Calculated properties

r²SCAN predicts that TaNbNi (P4/nmm) (remark: doubtful: the k-mesh, or the interpolation on it, may be too coarse) has a highest zone-centre vibration of the computed cell of 241.0 cm⁻¹. r²SCAN predicts that RbKNaF₃ (Imm2, No. 44) has a highest zone-centre vibration of the computed cell of 344.6 cm⁻¹.